Calculated properties

TPSS predicts that Sn2GeSi in Pmm2 (remark: doubtful: it includes the strain energy of another functional's geometry) has a formation energy of 0.12 eV/atom. PET-OMat-S (machine-learned potential) gives HgS in P63mc a formation energy of -0.12 eV/atom. Experiment gives HgS (P3121) a formation enthalpy of -58.2 kJ/mol, or -0.302 eV/atom (298 K, red form). RPBE gives SrPtZn in Ima2 (remark: doubtful: it includes the strain energy of another functional's geometry) a formation energy of -0.56 eV/atom. SevenNet-l3i5 (machine-learned potential) predicts that SbGa2AlN4 in P-42m has a formation energy of -0.32 eV/atom. PBE gives Pt3CoGe2Si2 in Pm (remark: doubtful: it includes the strain energy of another functional's geometry) a formation energy of -0.50 eV/atom. PBE+D4 predicts that In2AsSb in P3m1 has a formation energy of -0.09 eV/atom. PET-OMat-S (machine-learned potential) gives KGeI3 in R3m a formation energy of -0.88 eV/atom. AM05 predicts that RuMo2Pd in P4/mmm (remark: doubtful: it includes the strain energy of another functional's geometry) has a formation energy of 0.24 eV/atom. vdW-DF-cx gives V2Sn2S7Se in Cm (spins ferromagnetic) a formation energy of -0.81 eV/atom. vdW-DF-C09 gives NbWS4 in Cm (remark: doubtful: it includes the strain energy of another functional's geometry) a formation energy of -1.23 eV/atom. PET-OMAD-S (machine-learned potential) predicts that HfNb3C4 in P-43m has a formation energy of -0.05 eV/atom. PBEsol gives CoTiAl in I4mm a formation energy of -0.47 eV/atom. PET-OMat-S (machine-learned potential) gives Fe2CoNi in P-6m2 a formation energy of 0.04 eV/atom. PET-MAD-S 1.6 (machine-learned potential) gives Na3Li3Bi2 in P3m1 a formation energy of -0.53 eV/atom. PBE+U gives schafarzikite-type CoSb2O4 a formation energy of -1.64 eV/atom. PBE predicts that PtNi3Si8 in R-3m has a formation energy of -0.35 eV/atom. SCAN gives Pb4SeTe3 in P3m1 a formation energy of -0.30 eV/atom. PBEsol predicts that Sn2SiGeS8 in Imm2 has a formation energy of -0.21 eV/atom. LDA predicts that NbReSe4 in P-6m2 (remark: doubtful: it includes the strain energy of another functional's geometry) has a formation energy of -0.52 eV/atom. rVV10 predicts that Zn4SeTe3 in P-4m2 (remark: doubtful: it includes the strain energy of another functional's geometry) has a formation energy of -0.45 eV/atom. r²SCAN gives Ba2Ag2CS in P-6m2 a formation energy of -0.21 eV/atom. r2SCAN+SOC predicts that YGa2N3 in P2_1/m has a formation energy of -0.74 eV/atom. r²SCAN gives V2N in I4_1/amd (remark: doubtful: it includes the strain energy of another functional's geometry) a formation energy of -0.96 eV/atom. Experiment gives V2N (P-31m) a formation enthalpy of -264.5 kJ/mol (298 K). r²SCAN predicts that CoF3 in Pm-3m (remark: doubtful: it includes the strain energy of another functional's geometry) has a formation energy of -2.05 eV/atom. Experimentally, CoF3 (R-3c) has a formation enthalpy of -185 kcal/mol, or -2.01 eV/atom (298 K).